DFT results

a mean-field microkinetic model on rev-vdW-DF2 (worse than guessing on published processes) predicts that Mo deposition on an Mo(110) substrate by thermal ALD with sequential exposures to MoBr4 and then CH3CH(CH3)OH (doses: 10 Pa for 2 s then 100 Pa for 10 s, with 5 s purges) (remark: this model missed its lab check; no growth of Mo, with solid MoBr2 favoured; that may be false, as this functional puts deposition too far uphill) has a net number of Mo atoms deposited per unit area per cycle at 100 °C of 0.00 atoms/nm².